Calculated properties

Q: What does RPBE on rescaled r2SCAN geometries give for a freestanding nanowire (growth direction [10$\bar{1}$0], diameter 0.44 nm) of Pt$_{2}$Al$_{3}$ [P$\bar{3}$m1, No. 164] (7 atoms per unit cell, composition Al$_{4}$Pt$_{3}$) (remark: this method missed its lab check on elements' work functions; partly reconstructed from the ideal cut; counted from a Fermi level inside its gap)?
A: The electron work function is 3.85 eV.

Q: What does rev-vdW-DF2//r2SCAN+rVV10 give for the reaction Hf* + 4 F* + 3 iPrOH(g) → Hf vacancy + HfF(OiPr)3(g) + 3 HF(g) at a top Hf atom (originally bonded to 6 F) on (100) HfF$_{4}$ surface (1.52 nm² surface cell) (remark: r2SCAN+rVV10 missed its lab check on which materials etch)?
A: The ΔE$_{overall}$ per atom removed is 3.83 eV.

Q: What does HSE06 on r2SCAN geometries give for an O atom (bonded to 3 In and 1 Zn; 3.88 Å from the defect) at interstitial H (charge +1; as a hydroxyl; nearest metals Ga at 2.5 Å, In at 2.6 Å, Ga at 2.6 Å, In at 2.7 Å and In at 2.8 Å) in amorphous In-Ga-Zn oxide (In:Ga:Zn = 3:2:1) (remark: such values missed their lab check; a learned potential made the glass)?
A: The ¹⁷O NMR quadrupolar coupling parameter C_Q is 2.93 MHz.

Task: estimate the r2SCAN+rVV10 result for the band of the Zn-O stretch of O bonded to Ga, In and Zn (mixed with the In-O stretch of O bonded to Ga, In and Zn; skeletal bend at Ga bonded to five O; one mode per cell) at the reacting site after the step O-H* + ZnEt2 → O-ZnEt* + C2H6 on amorphous InGaZnO4 with 6.9 OH per nm² (1.2 nm² cell) (remark: such values missed their lab check in r2SCAN+rVV10; one small patch, and a learned potential made the glass; noisy force constants; the product may have lower forms).
Answer: harmonic vibrational frequency 699 cm-1 and harmonic frequency with H replaced by D 697 cm-1